Simulation summary

Q: What does r2SCAN+rVV10 give for InSb<sub>2</sub>S<sub>4</sub>Cl (C2/m)?
A: The lowest optical vibration at Γ is 38 cm⁻¹, the highest vibration at Γ, with the longitudinal shift is 348 cm⁻¹ and the mean frequency of the polar vibrations is 59 cm⁻¹.

Task: estimate the r2SCAN+rVV10 result for Li<sub>6</sub>Cd<sub>5</sub>SnSb<sub>4</sub> (I-4).
Answer: lowest optical vibration at Γ 51 cm⁻¹ and highest vibration at Γ, with the longitudinal shift 317 cm⁻¹

Q: What does r2SCAN+U give for Na<sub>2</sub>CuTiO<sub>4</sub> (C2/c)?
A: The lowest optical vibration at Γ is 112 cm⁻¹.

Q: What does r2SCAN+U give for FeTi<sub>6</sub>SbO<sub>16</sub> (Pmmm)?
A: The lowest optical vibration at Γ is 54 cm⁻¹.